crystal & symmetry & case & method & volume [Å³/atom] \\
\hline
Hg$_{4}$Te$_{5}$Zn & I$\bar{4}$m2, no. 119 & +1.5% (110) biaxial strain & Stillinger-Weber (force field) & 33 \\
AlAs$_{2}$GaIn$_{4}$Sb$_{4}$ & Cm, no. 8 & +1% (010) biaxial strain & DFT (PBEsol) & 31 \\
SSe$_{7}$V$_{2}$W$_{2}$ & P3m1, no. 156 & - & PBE+D3(BJ) & 19 \\
intermetallic Er3CoZn10 & No. 71 & - & DFT (PBE) & 17 \\
Al$_{2}$AsP & R3m, no. 160 & -2.4% (11$\bar{2}$0) biaxial strain & GFN1-xTB (tight binding) & 21 \\
Hf$_{2}$O$_{8}$TiZr & I$\bar{4}$, no. 82 & - & PBE+U & 11 \\
Pt2SSe3 & Pm & - & PBE+D3(BJ) & 19 \\
Ge$_{2}$SeTe & R$\bar{3}$m, no. 166 & - & DFT (PBEsol) & 23 \\